Calculated properties

Compound	Symmetry	Case	Functional	Remark	Result
rhombohedral CaSe2Sn	R-3m	-	DFT-PBEsol	without LO-TO splitting	ω_max(Γ) 203 1/cm
trigonal Al2BaCaHg2	P-3m1	-	hybrid DFT (HSE06)	-	atomic volume 27.1 A^3/atom
tetragonal Au2InPd	P4/mmm	-	DFT (r2SCAN)	-	lattice parameter a 4.079 Å; length of lattice vector c 4.195 Å; density 14.63 g/cm^3; average nearest-neighbor distance 2.885 Å
hexagonal Al3Au2Sr	P6/mmm	-	DFT (LDA)	-	atomic volume 19.0 A^3/atom
tetragonal Cu2IrMg	P4/mmm	-	DFT (r2SCAN)	-	density of states within about 0.2 eV of the Fermi energy 0.501 states/eV per atom; ⟨vF⟩ 5.386 10⁵ m/s; isotropically averaged Drude plasma energy 6.081 eV; ħω_p,ab 6.137 eV; Drude plasma energy ħω_p along the c axis 5.968 eV; orientation-averaged ρλ product 8.551 10⁻¹⁶ Ω m²
cubic AtClH8N2	F-43m	at a pressure of 1.5 GPa	DFT-PBEsol	-	frequency of the lowest Γ-point optical mode (negative values denote imaginary frequencies) 82.76 1/cm; mean high-frequency relative permittivity 3.548; direction-averaged n(0) 1.884; linear birefringence (e-ray index minus o-ray index) 0.000
tetragonal GeIr6Si	I-42m	-	PET-MAD-S 1.6 (machine-learned potential)	without LO-TO splitting	ω_max(Γ) 385 1/cm
trigonal LaLiTe2	P-3m1	-	DFT (r2SCAN)	-	hole eff. mass (directional harmonic avg.) 0.479 m0
Mo2B3	Imm2	-	PET-OMat-S (machine-learned potential)	-	formation enthalpy -0.40 eV atom⁻¹
BaMgAu2In2	P-3m1	-	PET-MAD-S 1.6 (machine-learned potential)	-	bulk elastic modulus 59 GPa
Mg2CuAl	Amm2	-	DFT-PBEsol	-	ν_VRH 0.264; longitudinal wave velocity of the polycrystalline aggregate 5.696 km/s; polycrystalline shear wave velocity 3.228 km/s; Debye temperature from elastic constants 412.6 K
trigonal C5GeSi6	P31m	-	DFT (r2SCAN)	-	atomic volume 11.8 A^3/atom
monoclinic Cu3InO6Sc2	C2/m	-	DFT-PBEsol	doubtful: it relaxed to a cell whose proportions differ from the given one's by over 8%	hole eff. mass (directional harmonic avg.) 2.555 m0; shear modulus (VRH average) 40.05 GPa; Young's modulus (Voigt–Reuss–Hill average) 109.8 GPa; maximum phonon frequency at Γ (simulation cell) 678.5 1/cm; mixing enthalpy with respect to R-3m CuInO2 and R-3m CuScO2 22.58 meV atom⁻¹; ν_VRH 0.371
LuCu2O4	I41/a	-	PBEsol+DMFT	-	theoretical energy gap 0.00 eV
tetragonal magnesium indium selenide	P-42m	-	PET-MAD-S 1.6 (machine-learned potential)	without LO-TO splitting	ω_max(Γ) 293 1/cm
monoclinic AsGe2Pb2Sb3Sr2	Cm	-	DFT-PBEsol	-	atomic volume 29.4 A^3/atom
tetragonal HfSbTi	P4/nmm	-	r²SCAN+D3(BJ)-ATM	-	formation enthalpy -0.61 eV atom⁻¹
orthorhombic CN2V3	Immm	-	DFT (r2SCAN)	-	formation enthalpy -0.98 eV atom⁻¹
trigonal As5B6N	P31m	-	DFT-PBEsol	-	formation enthalpy -0.04 eV atom⁻¹
MgCd2ZnO4	R3m	+1.8% shear strain between [0001] and [11-20]	DFT (LDA)	-	strain energy Es 0.196 meV atom⁻¹; tangential stress 0.267 GPa
cubic perovskite BaMoO3	-	ε = -3% along [111], all other strain components zero	DFT (LDA)	-	density of states within about 0.2 eV of the Fermi energy 0.363 states/eV per atom
monoclinic GeSeSnTe	P21/m	ε = +2% along [010], all other strain components zero	r²SCAN+rVV10	-	theoretical smallest direct gap 0.681 eV
cubic Ca6Se8Zr	Fm-3m	ε_biax = -2.4% in the (111) plane	HISS	-	theoretical smallest direct gap 2.766 eV
tetragonal AuIn2Zr	P4/mmm	-	DFT-PBEsol	without LO-TO splitting	ω_max(Γ) 201 1/cm
orthorhombic Ca2NiRhZn	Imm2	at a pressure of 3 GPa	hybrid DFT (HSE06)	-	theoretical energy gap 0.00 eV
YNiZn4	P-6m2	-	SCAN	doubtful: it includes the strain energy of another functional's geometry	formation enthalpy -0.40 eV atom⁻¹
tetragonal CoP2RuSc	I-4m2	-	DFT (r2SCAN)	-	lattice parameter a 3.799 Å; length of lattice vector c 9.421 Å; density 6.521 g/cm^3; average nearest-neighbor distance 2.379 Å
wolframite InTaO4	P2/c	+2.25% shear strain between [100] and [010]	DFT (r2SCAN)	-	strain energy Es 1.436 meV atom⁻¹; tangential stress 1.691 GPa
orthorhombic MgSeTe3Zn3	Amm2	-	optB88-vdW	-	atomic volume 29.0 A^3/atom
rhombohedral Ge2SeTe	R3m	-	LDA (VWN)	-	theoretical energy gap 0.20 eV
Rh2Cu3	I4/mmm	-	PET-OMat-S (machine-learned potential)	without LO-TO splitting	ω_max(Γ) 242 1/cm
tetragonal K2Na4Rb2SSe3	I4mm	-	DFT (r2SCAN)	-	density 2.885 g/cm^3; average nearest-neighbor distance 3.026 Å; lattice parameter a 6.755 Å; length of lattice vector c 15.39 Å; average nearest-neighbor distance around Se (CN = 4) 2.917 Å; average nearest-neighbor distance around S (CN = 4) 2.820 Å